DFT results

| formula | symmetry | case | method | remark | result |
|---|---|---|---|---|---|
| Cd₂Pb₄Sn₆Te₁₀SeS | P1 | - | PBEsol | - | energy of mixing ΔE_mix (reference states: CdPb₂Sn₃Te₅Se and CdPb₂Sn₃Te₅S, both in space group Cm) 0.210 meV per atom |
| SrNiCuSi | P-6m2 | - | r2SCAN | - | average DOS within approximately ±0.2 eV of the Fermi level 0.436 states/eV per atom |
| SrRh2SiGe | Cmme | - | rVV10 | - | average DOS within approximately ±0.4 eV of the Fermi level 0.528 states/eV per atom |
| Na₄LiRuO₄ | C2 | - | r2SCAN | - | net magnetic moment μ 0.30 μ_B/atom |
| Mo3S5Se | P3m1 | neutral Se-on-S antisite (site 1 of 5), 36-atom cell | TM | - | calculated widest gap in the density of states around EF 0.762 eV; calculated E_gap (HOMO-LUMO) 0.762 eV |
| (110) ScAuCuGa surface | F-43m | 8.9 Å film | r2SCAN | - | mean nearest-neighbor separation 2.612 Å; slab thickness between the outermost nuclei 7.788 Å; separation of the closest pair of atoms 2.506 Å |
| Ge₇S₃SeTe₃ | P1 | Sb-on-Ge substitution (Sb(Ge)) (next to 1 S and 2 Se), 1 in 14 | BEEF-vdW | doubtful | substitution energy 0.35 eV |
| PbFe₂P₄O₁₄ | P-1 | S-on-O substitution (S(O)) (site 1 of 7), 1 in 28 | LDA | not the ground state | total magnetization of the cell 20 Bohr magnetons; largest atomic spin magnetic moment 4.189 Bohr magnetons |